Calculated properties

amorphous WO3 with 4.1 OH per nm² (a model of tungsten's native oxide) versus methylated amorphous SiO2 (a model of SiOCH), with 2.8 Si-CH3 and 1.4 OH per nm², initial uptake of bis(ethylcyclopentadienyl)ruthenium after the inhibitor trimethoxy(propyl)silane (100 Pa; a full layer wherever it stays), precursor at 10 Pa / transition-state theory on r2SCAN+rVV10 (no better than guessing on published processes) (remark: this method missed its lab check on sticking probabilities; first steps on ideal surfaces, not a film's selectivity; one patch of a glass that a learned potential made; the limits are for a further step that takes 1 s or no time; the slab may have a lower form; this approach missed its lab check on selectivity; uptake on SiOCH may be too high; uptake on oxidised W is rough) / lower-bound estimate of the decadic logarithm of the uptake-rate ratio of oxidised W to SiOCH at 150 °C: -17.3 / upper estimate of the log10 relative uptake rate, surface-oxidized W versus SiOCH, at 150 °C: -13.4